Calculated properties

Calculations on substitutional Sn at the Al site 2.7 Å below the Al-terminated γ-TiAl(110) surface ((hkl) based on the 4-atom cell) with r2SCAN+rVV10 on rescaled rev-vdW-DF2 geometries (remark: the same calculation in rev-vdW-DF2 missed its lab check on pure metals; the slab may have a lower magnetic state) yield a substitution energy (Sn taken from solid α-Sn, Al returned to solid Al) of 0.25 eV and a segregation energy (from the like site 5.5 Å deep, negative if this site is favored) of 0.03 eV. With r2SCAN+rVV10 on rescaled rev-vdW-DF2 geometries, we obtain for substitutional H on one Si site 4.4 Å below the Si-terminated C54-TiSi<sub>2</sub>(111) surface (axes a < b < c, H sits at the side of the vacancy, whose formation is included) (remark: the same calculation in rev-vdW-DF2 missed its lab check on pure metals; the clean surface is partly reconstructed) a substitution energy (H taken from gaseous ½ H2, Si returned to solid Si) of 1.88 eV. With r2SCAN+rVV10 on rescaled rev-vdW-DF2 geometries, we obtain for a single Sn-for-W substitution 3.1 Å under the terminating Si plane of tetragonal WSi<sub>2</sub>(112) (remark: the same calculation in rev-vdW-DF2 missed its lab check on pure metals; metastable, as a structure with a displaced host atom lies lower) a substitution energy (Sn taken from solid α-Sn, W returned to solid W) of 4.22 eV and a segregation energy (from the like site 5.1 Å deep, negative if this site is favored) of -0.71 eV. Calculations on the Ge_Zr defect 4.3 Å beneath the Si-terminated (021) surface of ZrSi<sub>2</sub> (axes c < a < b) with rev-vdW-DF2 (remark: this method missed its lab check on pure metals) yield a substitution energy (Ge taken from solid Ge, Zr returned to solid Zr) of 4.62 eV.